First-principles data

crystal & case & functional & remark & ΔE$_{ZPE}$ (gas minus crystal) [kJ/mol] \\
\hline
solid Cu(C7H10)(C5F7O2) (C7H10 has SMILES C=C(C)C#CCC, C5F7O2 has SMILES O=C(C(F)=C([O-])C(F)(F)F)C(F)(F)F) & molecular crystal, space group P21/c, 4 formula units per primitive cell & rev-vdW-DF2 & this method missed its lab check on differences between like compounds & -3.6 \\
sublimation 1/4 Cu4(C3F5O2)4(s) → CuC3F5O2(g) (C3F5O2 has SMILES O=C([O-])C(F)(F)C(F)(F)F) & molecular crystal, space group P-1, 2 formula units per primitive cell, an ordered model of a disordered crystal & rev-vdW-DF2 & this method missed its lab check on differences between like compounds; the crystal's bond lengths may be wrong, to judge by measurements & -6.3 \\
solid phase of Hf(C$_{5}$H$_{5}$)$_{2}$Cl$_{2}$ & molecular crystal, space group P-1, 4 formula units per primitive cell, hypothetical packing copied from the Zr analogue & rev-vdW-DF2 & this method missed its lab check on differences between like compounds & -2.6 \\
solid Mn(CO)5I & molecular crystal, space group Cmcm, 2 formula units per primitive cell & rev-vdW-DF2 & this method missed its lab check on differences between like compounds & -2.7 \\
sublimation reaction 2 NbOCl$_{3}$(s) → Nb$_{2}$Cl$_{6}$O$_{2}$(g) & chain structure, space group P-421m, 4 formula units per primitive cell & rev-vdW-DF2 & this method missed its lab check on differences between like compounds & -2.7 \\
the sublimation HfCl4(s) → HfCl4(g) & chain structure, space group P2/c, 2 formula units per primitive cell & rev-vdW-DF2 & this method missed its lab check on differences between like compounds & -2.9 \\
solid C4H9F3Si (SMILES C[Si](C)(C)C(F)(F)F) & molecular crystal, space group P21/m, 2 formula units per primitive cell & rev-vdW-DF2 & this method missed its lab check on differences between like compounds & -2.8 \\
solid phase of AsF$_{5}$ & molecular crystal, space group P63/mmc, 2 formula units per primitive cell & rev-vdW-DF2 & this method missed its lab check on differences between like compounds & -1.5 \\
solid In(CH2tBu)(acac)(Me) (CH2tBu has SMILES CC(C)(C)[CH2-]) & molecular crystal, space group P21/c, 4 formula units per primitive cell & rev-vdW-DF2 & this method missed its lab check on differences between like compounds & -4.5 \\
sublimation 1/2 Ga2(C4H7O3)2(Me)4(s) → GaC6H13O3(g) (C4H7O3 has SMILES COC(=O)C(C)[O-]) & molecular crystal, space group P21/c, 2 formula units per primitive cell & rev-vdW-DF2 & this method missed its lab check on differences between like compounds & -6.4 \\
sublimation Ti2(C6H18N4Si)2(NMe2)4(s) → Ti2(C6H18N4Si)2(NMe2)4(g) (C6H18N4Si has SMILES CN(C)[Si]([N-2])(N(C)C)N(C)C) & molecular crystal, space group P-1, 1 formula unit per primitive cell & rev-vdW-DF2 & this method missed its lab check on differences between like compounds & -4.1 \\
solid Ga(C7H9N)Cl3 (C7H9N has SMILES Cc1cncc(C)c1) & molecular crystal, space group P-1, 2 formula units per primitive cell & rev-vdW-DF2 & this method missed its lab check on differences between like compounds & -4.0 \\
the sublimation Zn4(dmae)4(Me)4(s) → Zn4(dmae)4(Me)4(g) & molecular crystal, space group P42/n, 2 formula units per primitive cell & rev-vdW-DF2 & this method missed its lab check on differences between like compounds & -1.4 \\
solid Mo(C5H4tBu)2Cl2 & molecular crystal, space group P21 & rev-vdW-DF2 & this method missed its lab check on differences between like compounds & -4.2 \\
solid C12H27B (SMILES CC(C)(C)B(C(C)(C)C)C(C)(C)C) & molecular crystal, space group P63 & rev-vdW-DF2 & this method missed its lab check on differences between like compounds & -0.3 \\
the sublimation Os2(C5HF6N2)2(CO)6(s) → Os2(C5HF6N2)2(CO)6(g) (C5HF6N2 has SMILES FC(F)(F)c1cc(C(F)(F)F)[n-]n1) & molecular crystal, space group P-421m, 2 formula units per primitive cell & rev-vdW-DF2 & this method missed its lab check on differences between like compounds & -3.6 \\